Simulation summary

Calculations on ordered Li3AcAs0.5P1.5 [No. 8] with DFT (PBEsol) yield an average volume per atom of 18.8 A^3/atom. Calculations on Fe7Si (100) [No. 139] (5.9 Å slab) with DFT-LDA yield a density of states within about 0.2 eV of the Fermi energy of 1.110 states/eV per atom, a spin polarization near EF of -9.91 % and a maximum atom-resolved spin moment of 2.375 μB. With DD-r²SCANH, we obtain for a neutral vacant As site (VAs) (site 2 of 3) in GaAlBAs3 [No. 8] (36-atom supercell) (remark: doubtful) a total magnetization of the cell of 0.500 μB and a maximum atom-resolved spin moment of 0.212 μB. With HSE06 hybrid DFT, we obtain for Y2Pt (001) [No. 62] (8.7 Å slab) a density of states within about 0.4 eV of the Fermi energy of 0.784 states/eV per atom. Calculations on RuCu3Ni5 [Imm2] with MACE-MPA-0 (machine-learned potential) yield a polycrystalline shear wave velocity of 2.802 km/s and a Debye temperature from elastic constants of 411.8 K. With r²SCAN+D3(BJ)-ATM, we obtain for a 2D form of ordered ScOCl0.5Br0.5 [No. 25] (1-layer-thick film) an enthalpy of formation of -3.22 eV per atom. Calculations on the (100) surface of Sc2Pd2Sn [P4/mbm] (3.7 Å film) with PET-OMAD-S (machine-learned potential) yield an E_surf of 1.44 J/m^2. With HSE06 hybrid DFT, we obtain for Y2PtIn (110) [No. 123] (7.5 Å slab) a calculated E_gap of 0.00 eV.